The (10-10) face of C14 NbFe2 (4.1 Å film) was studied in MEAM (force field), where its surface energy equals 2.22 J/m2.
Within PET-OMat-S (machine-learned potential), the (10-10) face of hexagonal PbCdSSe (P63mc, #186) (7.1 Å film) is found to have a surface energy of 0.10 J/m2.
The (100) face of orthorhombic CoPd (Pmmn, #59) (4.0 Å film) was studied in MEAM (force field), where its surface energy equals 1.97 J/m2.
Within DFT-PBEsol, the (10-11) face of rhombohedral OsPt4 (R-3m, #166) (9.5 Å film) is found to have a surface energy of 2.38 J/m2.